| Compound | Symmetry | System | Theory | Remark | Result |
|---|---|---|---|---|---|
| (110)-oriented germanium in which every top surface atom carries one H atom | - | etch step (*Ge)(*GeH)2GeH + HF(g) → (*GeH)2GeHF + *GeH (HF breaking the Ge-Ge back bond), cell area 1.36 nm² | HSE06-D3(BJ)//r2SCAN+rVV10 | its k-points omit Γ, so the gap may be too wide | calculated gap of the thin slab with its surface states (before the step) 2.47 eV; highest occupied level of the slab (before the step, relative to vacuum) -5.14 eV; lowest unoccupied level of the slab (before the step, relative to vacuum) -2.67 eV; calculated gap of the thin slab with its surface states (at the transition state) 2.00 eV; calculated gap of the thin slab with its surface states (with the products adsorbed) 2.48 eV |
| amorphous 1:3:2 indium-gallium-zinc oxide | - | O atom (bonded to 1 In and 3 Ga; to 1 In and 2 Ga without the defect; 3.71 Å from the defect) at an O vacancy holding one H (charge +1; as H on metal; the missing O was bonded to 3 Ga; nearest metals Ga at 1.7 Å, Ga at 2.0 Å, Ga at 2.2 Å, Ga at 3.5 Å and Ga at 3.5 Å) | DFT (r2SCAN) | not checked against measurements; a learned potential made the glass; without the cell's charged background, about 0.2 eV higher per unit of positive charge; with the core hole its sign may differ | initial-state O 1s binding-energy shift (relative to its element's mean in the defect-free film) 0.28 eV; initial-state O 1s binding-energy shift (relative to the same atom without the defect) 0.28 eV |
| interstitial oxygen in amorphous indium gallium zinc oxide (In:Ga:Zn = 1:2:1) | - | peroxide site, bond lengths at q = 0: O(1)–Ga 1.87 Å, O(1)–Zn 2.22 Å, O(2)–Zn 1.96 Å, O(2)–In 2.15 Å | DD-PBE0 | a learned potential made the glass; not checked against measurements, and a related check on crystals missed; one site in one model | transition level below conduction band (0/-2) 1.47 eV; transition level above valence band (0/-2) 2.41 eV |
| Ir3Si5 | P21/c | - | rev-vdW-DF2 | - | highest phonon frequency, without LO-TO splitting 490 cm-1; zero-point energy 0.048 eV/atom; vibrational entropy at 298 K per mole of formula units 195.7 J/(mol K) |